Computed values

At the DFT-HSE06 level, YP12I3 (P-1, No. 2) shows a calculated minimum direct band gap of 1.05 eV and a calculated band gap with SOC of 1.05 eV.